Computed values

| Formula | Symmetry | Functional | Electron effective mass [electron masses] |
|---|---|---|---|
| K2AlInTe4 | I-42m | LDA | 0.28 |